{"formula": "porous organosilicate glass (SiCOH) with two methyl groups to three Si (modelled as Si27C18O45H54)", "case": "one Kr atom, at one cell's bottleneck, centred 2.69 Å from the nearest atom of the undisturbed glass, closest contact Kr to H 2.78 Å", "xc": "PBE0-D3(BJ) on r2SCAN+rVV10 geometries", "remark": "not checked against measurements; the glass is a bond-switching model", "percolation barrier for permeation through the glass, measured from the free gas [eV]": -0.13, "diffusion energy barrier ΔE_diff (top of the easiest pathway through the glass, with the lowest-energy site as zero) [eV]": 0.12}
{"formula": "amorphous Si4O5N2 network", "case": "one H2 molecule, passing through a ring of 7 Si, 3 N and 4 O at one periodic cell's bottleneck, centred 2.16 Å from the nearest atom of the undisturbed structure, closest contact 2.17 Å between H of the gas and O of the glass", "xc": "PBE0-D3(BJ) on r2SCAN+rVV10 geometries", "remark": "not checked against measurements; a learned potential made the glass; the top is approximate, as no saddle converged", "percolation barrier for permeation through the glass, measured from the free gas [eV]": 0.60, "diffusion energy barrier ΔE_diff (top of the easiest pathway through the glass, with the lowest-energy site as zero) [eV]": 0.74}
{"formula": "amorphous SiO2 network", "case": "one NH3 molecule, at one cell's limiting aperture, a ring window of 9 Si and 9 O atoms, centered 2.48 Å from the closest atom of the undeformed glass, nearest contact H–O 2.27 Å", "xc": "rev-vdW-DF2 on r2SCAN+rVV10 geometries", "remark": "not checked against measurements; a learned potential made the glass", "percolation barrier for permeation through the glass, measured from the free gas [eV]": 0.06, "diffusion energy barrier ΔE_diff (top of the easiest pathway through the glass, with the lowest-energy site as zero) [eV]": 0.90}
{"formula": "amorphous Si28B6P4O75 (BPSG, 3 B : 2 P : 14 Si)", "case": "one H2O molecule, at the bottleneck of one simulation cell, in a ring of 8 Si, 2 B, 1 P and 11 O atoms, centered 2.04 Å from the nearest atom of the unperturbed glass, shortest contact H–O 1.58 Å", "xc": "rev-vdW-DF2 on r2SCAN+rVV10 geometries", "remark": "not checked against measurements; the glass is a bond-switching model; a lower path may be missing", "percolation barrier for permeation through the glass, measured from the free gas [eV]": 0.32, "diffusion energy barrier ΔE_diff (top of the easiest pathway through the glass, with the lowest-energy site as zero) [eV]": 0.87}